(10-10)-oriented Ag2CrO2 surface [P-3m1], 5.0 Å film
functional: r2SCAN+SOC
vacuum work function: 4.7 eV

(010)-oriented AgAu3Sr2 surface [Cm], 4.7 Å film
functional: DFT-PBEsol
vacuum work function: 3.8 eV

(100)-oriented IrLaPtSi2 surface [P4/nmm], 8.4 Å film
functional: N12-SX
vacuum work function: 4.1 eV

Sc2PdAg [P4/mmm], (110) surface, 14.1 Å film
functional: DFT-HSE06
vacuum work function: 3.5 eV

LaY2RhPd2Sn3 [Amm2], (010) surface, 19.4 Å film
functional: HSE03
vacuum work function: 3.2 eV

ZrTiB4 [P6/mmm], (11-20) surface, 6.2 Å film
functional: DFT-HSE06
vacuum work function: 4.3 eV

(010)-oriented Al3Au3La surface [Pmmn], 10.6 Å film
functional: DFT-r2SCAN
vacuum work function: 4.2 eV

SrAu2AgZn2 [P-3m1], (10-10) surface, 11.6 Å film
functional: DFT (LDA)
vacuum work function: 4.3 eV